At the r2SCAN level, Ba₂Ga₂Al₃ (C2/m) shows an absorptive part of the interband relative permittivity at 3 eV of 14 and an absorptive part of the interband relative permittivity at 5 eV of 4.8.